Calculated properties

* Ta8Nb3 in C2/m, No. 12, at 4.5 GPa: PBEsol V/N 17.3 Å^3/atom